## NiV₂O₆ [C2/c], start: r²SCAN
spin-polarised G0W0 from r2SCAN (with r2SCAN+U's spin-orbit coupling added) results
spin–orbit-corrected G₀W₀(r²SCAN) bandgap: 3.63 eV
CBM exchange splitting Δ_ex (G₀W₀/r²SCAN + SOC): 0.00 eV
position of the lowest empty d state relative to the CBM from r²SCAN-based G₀W₀ with spin-orbit coupling: 0.00 eV

## Cu₃Ni₁₆O₁₉ [R3]
r2SCAN+U results
calculated bandgap energy: 1.23 eV

## CsBaHf6N9 [P312]
r2SCAN results
formation energy from the elements: -1.67 eV per atom

## Pd8AsS [P-4]
HSE06 results
formation energy from the elements: -0.35 eV per atom

## Sc9Sb3N8 [P3m1]
r2SCAN results
total magnetic moment per atom: 0.00 Bohr magnetons per atom

## PbGaF₇ [P3₁21]
HSE06 results
calculated bandgap energy: 4.89 eV

## Y₂AlIrW₂O₁₂ [P2₁]
r2SCAN results
bulk modulus B: 187 GPa

## TiNb₃S₆ [P6₃/mcm], (0001)-oriented surface
r2SCAN+rVV10 results
surface energy σ: 1.17 J/m²

## Zn₈Al₈BiAs₇S₈ [R3m]
r2SCANh results
cell volume per atom: 21.7 Å³/atom

## Al3ReO6 [R-3], (0001) surface
r2SCAN results
surface energy σ: 1.75 J/m²

## Al₄SiO₈ [C2/m]
r2SCAN results
r2SCAN electronic dielectric constant: 2.91

## IrF3 [Pm-3m]
HSE06 results
calculated E_g^dir: 2.46 eV
crystal density: 6.48 g/cm3
decomposition energy ΔE_d (compound minus competing phases): 170 meV atom⁻¹